DFT results

tin adatom on gold (100) by r2SCAN+rVV10 -> closest Au separation at the energetically most favourable adsorption site 2.72 Å, adatom height at the lowest-energy site, relative to the outermost atom of the clean surface 1.69 Å, QTAIM (Bader) charge at the minimum-energy site 0.71 e, absolute Hirshfeld spin moment of the adatom at its most stable site 0.00 μB